- V₃Ba₂O₉ in P2₁, K atom occupying a Ba lattice site (K_Ba) (10-fold site), substituted fraction x = 1/4: DFT (PBEsol) energy of substitution 3.08 eV
- In₃Pd₂ in P3̄m1, Nb atom occupying a Pd lattice site (Nb_Pd), substituted fraction x = 1/12: mBEEF (remark: doubtful: it includes the strain energy of another functional's geometry) energy of substitution 2.59 eV
- CuSrBa in P1, Au atom occupying a Cu lattice site (Au_Cu) (site 2 of 2), substituted fraction x = 1/12: hybrid DFT (HSE06) (remark: doubtful: it includes the strain energy of another functional's geometry) energy of substitution -1.33 eV
- Y₂CSe in P6₃/mmc, Si atom occupying a C lattice site (Si_C), substituted fraction x = 1/8: hybrid DFT (HSE06) energy of substitution 0.68 eV
- CuAu₃Ba₂As₄ in C222, Sb atom occupying an As lattice site (Sb_As) (site 3 of 3), substituted fraction x = 1/12: hybrid DFT (HSE06) energy of substitution -0.09 eV
- SnGe₂STe₂ in P3m1, Pb atom occupying a Ge lattice site (Pb_Ge) (next to 3 S and 3 Te), substituted fraction x = 1/8: N12 energy of substitution -0.38 eV
- Ti₃Ba₄O₁₀ in Fmm2, Hf atom occupying a Ti lattice site (Hf_Ti) (site 1 of 2), substituted fraction x = 1/6: DFT (r2SCAN) energy of substitution -1.10 eV
- Pd₇MgSb₂As₂ in C2/m, Pb atom occupying an As lattice site (Pb_As), substituted fraction x = 1/8: hybrid DFT (HSE06) (remark: doubtful) energy of substitution 0.75 eV